DFT results

HSE06 gives O interstitial near the amorphous HfO₂/amorphous InGaZnO₄ interface (1.4 Å into the amorphous InGaZnO4 from interface 1, bonded to 1 O at charge +2, bonded to 1 Ga + 3 Zn at charge -2) (remark: one site in one model; includes a wider rearrangement of the stack; the defect moves or rebonds away from this site; not converged with the cell's size; this method missed its lab check) a Fermi level above the amorphous InGaZnO₄ VBM at which charge states +2 and 0 have equal formation energy of 1.37 eV, a separation between the amorphous InGaZnO₄ conduction-band edge and the +2/0 trap level, EC − Et of 1.26 eV, a Fermi level above the amorphous HfO₂ VBM at which charge states +2 and 0 have equal formation energy of 1.11 eV and a separation between the amorphous HfO₂ conduction-band edge and the +2/0 trap level, EC − Et of 4.44 eV.

HSE06 on r²SCAN+rVV10 geometries gives Zr in place of Nb at the 180° domain wall on (11-20) in R3c LiNbO3 (the Y wall, charge -1, defect at (0.5, 0.5, 0.5) of the non-polar parent's rhombohedral cell, one defect per 82 Å² of wall) (remark: not checked against measurements; uncorrected for its images' field, which can attract the wall) a defect binding energy at the domain wall, where positive values favour binding of 0.109 eV and a magnitude of the energy change of the defect from one domain to the other of 0.002 eV.

r2SCAN gives an O atom (bonded to 2 In, 1 Ga and 1 Zn; 3.84 Å from the defect) at interstitial H (charge -1; as H on metal; nearest metals Zn at 1.6 Å, Ga at 1.8 Å, In at 3.1 Å, Ga at 3.2 Å and Ga at 3.2 Å) in amorphous multicomponent oxide with In, Ga and Zn cations in a mole ratio of 1:2:1 (remark: not checked against measurements; a learned potential made the glass; usually not the lowest form at this charge; without the cell's charged background, about 0.2 eV higher per unit of positive charge; with the core hole its sign may differ) an initial-state O 1s binding energy relative to the average for oxygen in the defect-free film of 0.17 eV and an initial-state O 1s core-level shift (CLS) from the same atom's binding energy in the pristine structure of 0.03 eV.

harmonic transition-state theory on RPBE//rev-vdW-DF2 predicts that the surface reaction CH₂CC_ads → CHCC_ads + H_ads on single-crystal Rh(211) has a log10 k_fwd (s⁻¹) at 200 °C of 3.6, a log10 k_fwd (s⁻¹) at 300 °C of 5.4, a log10 k_fwd (s⁻¹) at 400 °C of 6.6 and a 300 °C reverse rate constant per site at unit coverages, log10(k/s⁻¹) of 7.0.

HSE06 ΔSCF on r²SCAN geometries predicts that a Zn atom (with a share of the trapped electrons; neighbours O at 1.86, 1.87 and 1.95 Å; nearest metal Zn at 3.09 Å; 2.55 Å from the defect) at an O vacancy (charge 0; the missing O was bonded to 1 In and 3 Zn; nearest metals In at 1.3 Å, Zn at 1.7 Å, Zn at 2.4 Å, Zn at 2.6 Å and Zn at 3.5 Å) in amorphous indium-zinc oxide (1:2 In:Zn) (remark: not checked against measurements; a learned potential made the glass) has an EB(Zn 2p) − ⟨EB(Zn 2p, defect-free film)⟩ of 0.25 eV.

HSE06 on r²SCAN geometries predicts that an O atom (bonded to 1 Ga and 2 Zn at 1.81 to 1.97 Å) in amorphous Ga-Zn oxide (Ga:Zn = 1:2) (defect-free, quenched sample 1) (remark: such values missed their lab check; a learned potential made the glass; the sign means little, as η is near 1) has a ¹⁷O quadrupole coupling constant (C_Q) of 4.49 MHz.

DD-r²SCAN predicts that the vacancy-antimony pair (V_Ge–Sb_Si) in zinc-blende GeSi (an ordered alloy, net spin 1 μB at charge 0 and 0 μB at charge -1) (remark: the same atoms are lower as another defect; may be a broken-symmetry spin state; it has rearranged away from the named sites) has an offset ΔQ of the potential energy curve minima for charge states 0 and -1 of 8.86 amu^½ Å and a largest atomic displacement between the 0 and -1 charge states of 0.64 Å.

scalar-relativistic Hartree-Fock gives a single gas-phase pair of neutral S and Mo atoms (lowest electronic state found, spin-unrestricted) (remark: unlike r2SCAN's) an excess of α over β electrons at an interatomic distance of 0.4 Å of 2, an excess of α over β electrons at an interatomic distance of 0.45 Å of 2, an excess of α over β electrons at an interatomic distance of 0.5 Å of 2, an excess of α over β electrons at an interatomic distance of 1 Å of 4, an excess of α over β electrons at an interatomic distance of 1.1 Å of 2 and an excess of α over β electrons at an interatomic distance of 1.2 Å of 4.

ωB97M-V without VV10//ωB97X-D3(BJ) predicts that gaseous AlCl(OtBu) (name: (tert-butoxo)chloroaluminium) (remark: not checked against measurements) has a mean static electronic polarisability of 14.8 Å³.

B2GP-PLYP-D3(BJ)//ωB97X-D3(BJ) predicts that the polar dissociation of an isolated TaF₅(CO) molecule to TaF₄(CO)⁺ and F⁻ by electron impact (remark: not checked against measurements) has a 0 K thermochemical threshold energy of 9.85 eV.

rev-vdW-DF2 gives C(ads) on the Ir (111) facet (1.7 C atoms/nm², most stable site) a lowest of three vibrational eigenfrequencies with only the C atom free to move of 535 cm⁻¹, a ν_mid(C) (middle of 3 modes, fixed host) of 539 cm⁻¹ and a vibrational wavenumber of C in the frozen host (highest of its three modes) of 592 cm⁻¹.

r2SCAN predicts that an O atom (neighbours Zn at 2.05 Å (which has 4 O), In at 2.18 Å (6 O), In at 2.21 Å (5 O), In at 2.29 Å (5 O); 2.87 Å from the defect) at an O vacancy holding one H (charge +1; as H on metal; the missing O was bonded to 1 In, 1 Ga and 2 Zn; nearest metals Zn at 1.9 Å, Ga at 1.9 Å, In at 2.2 Å, Zn at 2.4 Å and In at 3.4 Å) in amorphous multicomponent oxide with In, Ga and Zn cations in a mole ratio of 1:1:2 (remark: not checked against measurements; a learned potential made the glass; without the cell's charged background, about 0.2 eV higher per unit of positive charge; with the core hole its sign may differ) has an initial-state O 1s binding energy relative to the average for oxygen in the defect-free film of -0.14 eV and an initial-state O 1s core-level shift (CLS) from the same atom's binding energy in the pristine structure of 0.52 eV.

ωB97M-V//r²SCAN+rVV10 gives H₂S adsorbed at the bare (010) face of β-Ga₂O₃ (coverage 0.73 per nm², reacted: split into SH (on Ga) and H (on O), 1 S-H bond opened) (remark: not checked against measurements; the surface is metastable, as it has a lower form; other products may be lower) a reactive adsorption energy E_ads vs. gas-phase adsorbate (more negative = stronger binding) of -2.72 eV.

PBEsol gives an unsupported (110) film with a thickness of 0.8 nm, made of AlCo (space group Pm3̄m) (4 atomic layers, 300 K, current along [001]) (remark: not checked against measurements) a width-normalised ballistic conductance for a chemical potential shift of -0.2 eV of 10.8 G₀/nm, a width-normalised ballistic conductance for a chemical potential shift of -0.1 eV of 10.6 G₀/nm, a width-normalised ballistic conductance for a chemical potential shift of +0.1 eV of 8.37 G₀/nm and a width-normalised ballistic conductance for a chemical potential shift of +0.2 eV of 7.96 G₀/nm.

harmonic transition-state theory on RPBE//rev-vdW-DF2 gives the surface reaction Al(CH₃)Cl₂_ads → Al(CH₃)Cl_ads + Cl_ads on single-crystal Cu(111) a log10 k_fwd (s⁻¹) at 200 °C of 9.5, a log10 k_fwd (s⁻¹) at 300 °C of 10.1, a log10 k_fwd (s⁻¹) at 400 °C of 10.5, a 300 °C reverse rate constant per site at unit coverages, log10(k/s⁻¹) of 11.6 and a base-10 logarithm of the reactive sticking coefficient at 300 °C of -5.8.

LAK on r²SCAN geometries gives a Zn atom (bonded to 4 O; 3.83 Å from the defect) at an O vacancy (charge +2; the missing O was bonded to 1 In, 1 Ga and 1 Zn; nearest metals Zn at 2.2 Å, In at 2.2 Å, Ga at 2.3 Å, Zn at 3.3 Å and In at 3.4 Å) in amorphous In-Ga-Zn oxide (In:Ga:Zn = 4:2:3) (remark: such values missed their lab check; a learned potential made the glass) a ⁶⁷Zn quadrupolar coupling constant C_Q of -18.2 MHz.